DFT results

formula & symmetry & theory & calculated band gap [eV] \\
\hline
MgCdZn4Se6 & P3m1 & GW (G0W0@HSE06) & 2.4 \\